{"formula": "TlYS2(11-20) surface", "sg": "R-3m", "case": "5.9 Å film", "xc": "r2SCAN meta-GGA", "ionization potential [eV]": 4.40}
{"formula": "Cd8Zn4Se3S5Te4", "sg": "P1", "xc": "r2SCAN meta-GGA", "electron band mass [m_0]": 0.13}
{"formula": "NbWS4", "sg": "Pm", "xc": "DFT-LDA", "near-Fermi-level density of states (DOS, window half-width ≈ 0.2 eV) [states/eV per atom]": 0.443}
{"formula": "ruthenium sesquioxide", "sg": "C2/c", "xc": "MACE-MPA-0 (machine-learned potential)", "bulk modulus K [GPa]": 252}